Simulation summary

Crystal & Functional & Remark & Reaction threshold energy from thermochemistry at 0 K [eV] \\
\hline
the gas-phase dissociative ionization e⁻ + NbO(OMe)2 → Nb(OMe)2 + O⁺ + 2 e⁻ & CCSD(T)//ωB97X-D3(BJ) & not checked against measurements; a large triples correction & 20.80 \\